First-principles data

[r2SCAN+rVV10] normal-density amorphous SiO2 generated by bond switching, one Xe atom, most favorable site in one cell, center to nearest glass atom 2.8 Å before insertion, shortest contact after insertion 3.04 Å for Xe–O, no thermal motion (remark: the glass is a bond-switching model): Bader effective charge of xenon = 0.05 e, maximum displacement magnitude among the glass matrix atoms = 0.27 Å, strain energy stored in the glass = 0.12 eV